Calculated properties

Task: estimate the HSE06 hybrid DFT result for the Zr–Cu complex (Zr_Hf–Cu_i) in m-hafnium dioxide (charge +2, spin 1/2, about C1 symmetry, nucleus: Cu with 4 O at 1.90 to 1.91 Å and 2 Hf at 2.55 Å, part of the defect and with the most spin) (remark: transition-metal guests' couplings missed their lab check; much of the isotropic part may be the PAW potential's error; the orbital term is left out, and may be large).
Answer: ⁶³Cu A-tensor eigenvalue with the smallest absolute value -117 MHz, ⁶³Cu hyperfine A-tensor eigenvalue with the second-largest absolute value -118 MHz, largest-magnitude principal value of the ⁶³Cu hyperfine tensor -891 MHz and core-polarization contribution to the isotropic hyperfine coupling constant of ⁶³Cu -192 MHz